Computed values

| Formula | Symmetry | Functional | Remark | Formation energy per atom [eV/atom] | measured |
|---|---|---|---|---|---|
| AsCa2PS6 | #146 | MACE-MPA-0+D3(BJ) (machine-learned potential) | - | -1.01 | - |
| ordered Sn0.5Ge0.25Si0.25 | #12 | DFT-HSE06 | - | 0.10 | - |
| LiNa2RbSSe | #44 | MACE-MPA-0 (machine-learned potential) | - | -0.96 | - |
| C4CaN4PbS4 | #5 | DFT (LDA) | doubtful: it includes the strain energy of another functional's geometry | -0.19 | - |
| BeCdSe2 | #26 | DFT-PBEsol | - | -0.64 | - |
| MnP | #63 | SevenNet-l3i5 (machine-learned potential) | doubtful: it relaxed to a cell whose proportions differ from the given one's by over 8% | -0.40 | MnP (phase not stated): formation enthalpy -96.3 kJ/mol (298 K, relative to white phosphorus) |
| Mg6Ir2Au | P-3m1 | PET-OMAD-S (machine-learned potential) | - | -0.30 | - |
| S4SiSn3Te4 | #1 | r2SCAN+rVV10 | - | -0.32 | - |